Calculated properties

Q: What does harmonic transition-state theory on r2SCAN+rVV10//rev-vdW-DF2 give for the reaction Al(N(CH3)2)(acac)* → Al(N(CH3)2)* + acac* on Al-terminated Ni2Al3(10-11) (acac: acetylacetonate) (remark: the same calculation in rev-vdW-DF2 missed its lab check on barriers)?
A: The log10 of the forward rate constant in s⁻¹ (200 °C) is -2.6, the log10 of the forward rate constant in s⁻¹ (300 °C) is 0.3, the log10 of the forward rate constant in s⁻¹ (400 °C) is 2.3 and the log10 of the backward rate constant in s⁻¹ (300 °C, per site at unit coverages) is 2.1.

Task: estimate the r2SCAN ΔSCF on r2SCAN+rVV10 geometries result for a Ga atom (bonded to 3 C, and to O of the surface) of intact adsorbed GaMe3 on AlN(10-10) with 1 ML of OH on Al and 1 ML of H on N (1 ML = one per top-layer atom of that element) (coverage 1.08 per nm²) (remark: its lab check passed, but had no case like this; the surface is metastable, as it has a lower form; its calibration, in a metal, may not carry over).
Answer: core-level Ga 2p3/2 binding energy (from the vacuum level of the adsorbate-free surface, calibrated to one measured line) 1121.02 eV